Within r²SCAN+rVV10, a polar o-phase (Pca21) Hf0.5Zr0.5O2 (001) layer between two grounded Si-terminated CoSi2 (001) contacts (8 cation planes thick, ordered alloy, fluorite-type CoSi2 strained to fit the film, abrupt single-domain model, polarization counted from cubic fluorite, with 1/2 O removed and 1/2 F added for each outermost cation at its top interface, polarized toward the top interface) (remark: not checked against measurements) is found to have an avg. out-of-plane polar cation–anion offset (bulk) of 0.29 Å.
Within r²SCAN+rVV10, a shorted MFM stack of RuAl(110)/o-Hf0.5Zr0.5O2(001) (Pca21)/RuAl(110) (8 cation planes thick, ordered alloy, CsCl-type RuAl strained to fit the film, abrupt single-domain model, polarization counted from cubic fluorite, with 1 O added for each outermost cation at its top interface, polarized away from the top interface) (remark: not checked against measurements) is found to have an avg. out-of-plane polar cation–anion offset (bulk) of 0.29 Å.